Within HSE06 hybrid DFT, the (11-20) surface of GdTlSe2 [R-3m] (6.2 Å film) is found to have a magnetic moment of 1.75 μB/atom. Within HSE06 hybrid DFT, lutetium disilicate (Lu2Si2O7) [P21/c] is found to have a lattice parameter a of 4.709 angstrom, a b lattice parameter of 10.66 angstrom, a c lattice constant of 5.511 angstrom, a crystallographic density Dx of 6.258 g cm⁻³, an average nearest-neighbor distance ⟨dNN⟩ of 1.731 angstrom and an angle β between the conventional lattice vectors a and c of 96.24 deg. Experimentally, Lu2Si2O7 (type C (monoclinic), C2/m) has a density of 6.1 g/cm³ (powder, X-ray density). Within HSE06 hybrid DFT, LiYW2O8 [P2/c] is found to have a calculated largest spacing between adjacent energy levels near the Fermi level of 5.203 eV and a calculated ε(lowest unoccupied) − ε(highest occupied) of 5.203 eV. Within r2SCAN+SOC, Pt2Pd4In (001) [C2/m] (12.5 Å film) is found to have a work function of 5.28 eV. A Te dopant on an As site (site 1 of 3) in In2Ga3As3Sb2 [Cm] (1 in 9) was studied in r2SCAN meta-GGA, where its b lattice parameter equals 4.320 angstrom and its avg. dopant–NN distance (4 neighbors) equals 2.807 angstrom. Within HSE06 hybrid DFT, a Zn dopant on a Nb site (site 3 of 3) in BaNb7O9 [P4/mmm] (1 in 14) is found to have an electronic density of states near the Fermi level (within about 0.4 eV) of 0.184 states/eV per atom. A two-dimensional crystal of Mo2SSe2Te [Cm] (2 layers) was studied in GGA-PBEsol (remark: doubtful), where its ionisation energy equals 5.34 eV. MgPd5Ag4 [P4/mmm] was studied in r2SCAN meta-GGA, where its lattice parameter a equals 3.159 angstrom, its c lattice constant equals 16.02 angstrom, its crystallographic density Dx equals 10.26 g cm⁻³, its average nearest-neighbor distance ⟨dNN⟩ equals 2.732 angstrom and its minimum distance between any two atoms equals 2.690 angstrom. Within rev-vdW-DF2, a neutral Ta-on-Zr antisite defect in a sheet of Zr2TaS6 (27-atom cell, from the pure elements) (remark: doubtful: it includes the strain energy of another functional's geometry) is found to have a defect formation energy of 1.97 eV. The neutral S vacancy (next to 2 Cu and 2 Zr) in a sheet of Cu2ZrS3 (36-atom cell) was studied in HISS (remark: doubtful), where its electron affinity equals 4.44 eV. InAlBSb3 (010) [Imm2] (8.3 Å film) was studied in HSE06 hybrid DFT (remark: doubtful), where its electron affinity equals 4.14 eV. Within r2SCAN meta-GGA, LaY4Se5 (11-20) [R-3m] (8.1 Å film) is found to have an average nearest-neighbor distance ⟨dNN⟩ of 2.838 angstrom, a slab thickness between the outermost nuclei of 6.438 angstrom and a minimum distance between any two atoms of 2.752 angstrom.